{"formula": "mercury zinc telluride HgZnTe2", "sg": "No. 160", "xc": "MACE-MPA-0 (machine-learned potential)", "energy of formation [eV per atom]": -0.32}
{"formula": "ruthenium copper phosphide RuCuP", "sg": "No. 216", "xc": "PBEsol", "energy of formation [eV per atom]": -0.28}
{"formula": "Hf-Mo-Ru compound Hf3MoRu2", "sg": "No. 123", "xc": "r²SCAN", "energy of formation [eV per atom]": -0.56}
{"formula": "Sc3MgGa2", "sg": "P4/mmm", "xc": "HSE06", "energy of formation [eV per atom]": -0.46}
{"formula": "Nb-W-Cr compound NbWCr2", "sg": "No. 225", "xc": "r²SCAN", "energy of formation [eV per atom]": 0.14}
{"formula": "Zn2CdS2Se", "sg": "No. 36", "xc": "PBEsol", "energy of formation [eV per atom]": -0.72}
{"formula": "Hf-Ti-Cu compound HfTiCu", "sg": "No. 129", "xc": "LDA", "remark": "doubtful: it includes the strain energy of another functional's geometry", "energy of formation [eV per atom]": -0.12}
{"formula": "CeNiO3", "sg": "R-3c", "xc": "HSE06", "remark": "not the ground state; doubtful: it includes the strain energy of another functional's geometry", "energy of formation [eV per atom]": -2.22}
{"formula": "beryllium zinc mercury selenide Be2ZnHgSe4", "sg": "No. 82", "xc": "WC", "energy of formation [eV per atom]": -0.61}
{"formula": "scandium indium sulfide Sc2In2S", "sg": "No. 166", "xc": "r²SCAN", "energy of formation [eV per atom]": -1.05}
{"formula": "CsRbLi2Br2Cl2", "sg": "No. 38", "xc": "rSCAN", "remark": "doubtful: it includes the strain energy of another functional's geometry", "energy of formation [eV per atom]": -2.03}
{"formula": "cadmium mercury thallium chloride CdHg3Tl4Cl4", "sg": "No. 121", "xc": "LDA", "remark": "doubtful: it includes the strain energy of another functional's geometry", "energy of formation [eV per atom]": -0.59}